[DFT (PBEsol)] CaNbO3 [R-3c]: atomic volume = 12.2 Å³ per atom
[PET-OMAD-S (machine-learned potential)] CsKPdGe2 [P-6m2], (10-10)-plane biaxial strain: +2% (remark: without LO-TO splitting): highest phonon wavenumber at q = 0 (without LO–TO splitting) = 342 cm-1
[DFT (PBEsol)] MoSiGe [P3212]: VRH shear modulus G = 136.9 GPa, Hill-averaged Young's modulus = 334.4 GPa, stiffness matrix element C11 = 377.1 GPa, stiffness matrix element C12 = 76.63 GPa, stiffness matrix element C13 = 124.4 GPa, stiffness matrix element C33 = 404.7 GPa
[HSEsol] Zr3NbAl2C2 [P3m1]: computed band-gap energy = 0.00 eV
[GW (G0W0 from r²SCAN)] magnesium carbonate (MgCO3) [P321], -1% axial strain in the [0001] direction: computed band-gap energy = 8.49 eV
[DFT (r2SCAN)] BaCaZn2Ge2 [P-3m1] (remark: without LO-TO splitting): highest phonon wavenumber at q = 0 (without LO–TO splitting) = 214 cm-1
[DFT (PBEsol)] Na2Te5 [C2/m]: formation enthalpy = -0.36 eV per atom
[hybrid DFT (HSE06)] indium(III) antimonide (InSb), -2% axial strain in the [110] direction: strain energy = 3.179 meV per atom